[DFT-PBEsol] KNaHfF6 [P312]: static relative permittivity = 5
[DFT-PBEsol] Al2S2Se [Cc], keeping the Ga2S2Se lattice: static relative permittivity = 9